Calculated properties

Compound & System & Theory & QTAIM charge of the Sn atom with the defect in the -1 charge state [e] & QTAIM charge of the Sn atom with the defect in the -2 charge state [e] \\
\hline
Te-I & Sn$_{Te}$ defect & r2SCAN+rVV10 & 0.56 & 0.55 \\